Compound  Space group  System  Method  Remark  Result
Ti3Ir2NiInAl2(010) surface  Amm2, orthorhombic  6.2 Å thick film  HSE06  doubtful: it includes the strain energy of another functional's geometry  surface energy 2.9 J/m2
Rb2InBiI6  Fm-3m, cubic  -  PBEsol  -  mean electron effective mass 0.10 m_e